{"compound": "Y6GaSn2(10-10) surface", "space_group": "P-62m, no. 189", "system": "14.2 Å thick layer", "method": "PBEsol", "electron work function [eV]": 3.13}
{"compound": "Rb2PdH4(100) surface", "space_group": "P4_2/mnm, no. 136", "system": "11.6 Å thick layer", "method": "AM05", "calculated band gap Eg [eV]": 3.14}
{"compound": "ordered Rb0.8K0.2F(001) surface", "space_group": "I4/m, no. 87", "system": "11.1 Å thick layer", "method": "PBEsol", "surface energy per unit area [J m-2]": 0.16}
{"compound": "La2Au4Ag3(001) surface", "space_group": "Fmmm, no. 69", "system": "21.7 Å thick layer", "method": "PBEsol", "N(E) within ~0.2 eV of EF [states/eV per atom]": 0.523}
{"compound": "YScSb2", "space_group": "P-3m1, no. 164", "method": "HSE06", "calculated band gap Eg [eV]": 0.00}
{"compound": "tetragonal zircon BiVO4", "space_group": "I41/amd", "system": "Cd substituting for Bi, 1 in 6", "method": "r2SCAN", "substitution energy [eV]": 2.21}
{"compound": "Ni6TiSi3Ge", "space_group": "Amm2, no. 38", "method": "LAK", "remark": "doubtful: it includes the strain energy of another functional's geometry", "enthalpy of formation [eV atom⁻¹]": -0.41}
{"compound": "Li2MnTeO6", "space_group": "C2, no. 5", "method": "OFR2", "harmonic average of the effective mass of holes over crystal directions [m₀]": 3.627, "maximum local spin moment [μB]": 2.667}
{"compound": "FeIr2Ni8", "space_group": "C2/m", "system": "(110) surface, 10.3 Å film", "method": "PBEsol", "remark": "doubtful", "net spin moment [μB/atom]": 0.74}
{"compound": "Ti4GaAlN2", "space_group": "P-6m2, no. 187", "method": "r2SCAN", "enthalpy of formation [eV atom⁻¹]": -1.32}
{"compound": "La2Ni2Pd4B", "space_group": "I4/mmm, no. 139", "method": "MVS", "N(E) within ~0.4 eV of EF [states/eV per atom]": 0.406}
{"compound": "Mg2SiO4", "space_group": "Fd-3m", "system": "Zn substituting for Si, 1 in 8", "method": "r2SCAN+D4", "calculated widest DOS gap near the Fermi level EF [eV]": 5.515, "calculated E_gap (HOMO-LUMO) [eV]": 0.000, "experimental value": "undoped Mg2SiO4 (forsterite, Pnma): optical gap = 7.5 eV (single crystal, onset of absorption, possibly excitonic, band gap may be higher, optical transmission)"}
{"compound": "ordered BaSe1.5S0.5", "space_group": "P1, no. 1", "system": "point defect P(Se) (site 2 of 3), substitution level 1/18", "method": "PBEsol", "calculated widest DOS gap near the Fermi level EF [eV]": 0.268, "calculated E_gap (HOMO-LUMO) [eV]": 0.268}
{"compound": "CaMgY2Au4", "space_group": "R-3m, no. 166", "system": "point defect Ti(Ca), substitution level 1/4", "method": "PET-OMat-S (machine-learned potential)", "substitution energy [eV]": 1.02}
{"compound": "AgNiS2(11-20) surface", "space_group": "P6_3/mmc, no. 194", "system": "8.3 Å thick layer", "method": "SG4", "N(E) within ~0.2 eV of EF [states/eV per atom]": 0.528}
{"compound": "NaAlSe2(001) surface", "space_group": "C2/m, no. 12", "system": "16.9 Å thick layer", "method": "HSE06", "conduction band minimum below the vacuum level [eV]": 3.23}
{"compound": "Hf6InN", "space_group": "R-3, no. 148", "method": "PBEsol", "N(E) within ~0.2 eV of EF [states/eV per atom]": 0.835, "Hill-averaged shear modulus GH [GPa]": 56.66, "VRH-averaged elastic modulus E [GPa]": 148.6, "C11 [GPa]": 206.5, "C12 [GPa]": 91.41, "C13 [GPa]": 87.32}
{"compound": "Ag14GaGe", "space_group": "Amm2", "system": "neutral Ag vacancy (site 7 of 7), 32-atom cell, from the pure elements", "method": "LDA", "remark": "doubtful: it includes the strain energy of another functional's geometry", "ΔEf [eV]": 1.37}
{"compound": "NbNi2Al5", "space_group": "C2/m", "system": "Fe substituting for Ni, 1 in 8", "method": "PBEsol", "remark": "doubtful", "substitution energy [eV]": 0.42}
{"compound": "ordered Ga0.75Al0.25Sb", "space_group": "Pm, no. 6", "system": "point defect Ni(Al), substitution level 1/4", "method": "SevenNet-0 (machine-learned potential)", "substitution energy [eV]": 0.69}
{"compound": "TiPd2In", "space_group": "Fm-3m", "system": "Co substituting for Pd, 1 in 16", "method": "r2SCAN", "N(E) within ~0.4 eV of EF [states/eV per atom]": 0.693, "spin polarization near the Fermi level [%]": -0.27, "total magnetic moment per cell [μB]": 0.805, "maximum local spin moment [μB]": 1.723}
{"compound": "YScIn2N4", "space_group": "I4/mmm", "system": "neutral Y vacancy, 32-atom cell, from the pure elements", "method": "PBEsol", "remark": "doubtful", "ΔEf [eV]": 9.05}
{"compound": "NiRhF6(10-10) surface", "space_group": "R-3, no. 148", "system": "5.7 Å thick layer", "method": "HSE12s", "net spin moment [μB/atom]": 0.38}
{"compound": "ScNi2Zn", "space_group": "P4/mmm", "system": "neutral Zn-on-Ni antisite, 32-atom cell", "method": "OFR2", "N(E) within ~0.4 eV of EF [states/eV per atom]": 0.462}
{"compound": "Ga7P2As4Sb", "space_group": "R3m", "system": "Pb substituting for Ga (site 3 of 7), 1 in 21", "method": "HSE06", "remark": "doubtful: it includes the strain energy of another functional's geometry", "substitution energy [eV]": 2.25}
{"compound": "anti-ThCr2Si2-type La2BiO2", "system": "point defect Y(Bi), substitution level 1/5", "method": "SG4", "remark": "doubtful: it includes the strain energy of another functional's geometry", "substitution energy [eV]": 2.31}
{"compound": "Rb2NiBr4Cl2(101) surface", "space_group": "I4/mmm, no. 139", "system": "5.8 Å thick layer", "method": "HSE06", "calculated band gap Eg [eV]": 1.34}
{"compound": "BaPt4In6", "space_group": "P-6m2, no. 187", "system": "point defect Al(In) (12-fold site), substitution level 1/18", "method": "r2SCAN+SOC", "remark": "doubtful: it includes the strain energy of another functional's geometry", "substitution energy [eV]": -0.16}
{"compound": "ordered GeSe0.5Te0.5", "space_group": "Pmc2_1, no. 26", "system": "freestanding sheet, layer number N = 1", "method": "r2SCAN+rVV10", "⟨dNN⟩ [Å]": 2.590, "z_max − z_min of the atomic positions [Å]": 2.708, "lattice parameter a [Å]": 4.024, "length of lattice vector b [Å]": 4.444}
{"compound": "Cd5ZnSe6(10-10) surface", "space_group": "P31m, no. 157", "system": "12.8 Å thick layer", "method": "r2SCAN", "calculated band gap Eg [eV]": 1.76}
{"compound": "N2S3Cl2", "space_group": "P2_1, no. 4", "system": "freestanding sheet, layer count 3", "method": "vdW-DF-cx", "remark": "doubtful", "ionization potential (IP) [eV]": 5.88}
{"compound": "Zn3Mo2O9", "space_group": "P21/m", "system": "Cu substituting for Zn (site 3 of 3), 1 in 6", "method": "optB88-vdW+U", "total magnetic moment per cell [μB]": 1, "maximum local spin moment [μB]": 0.705}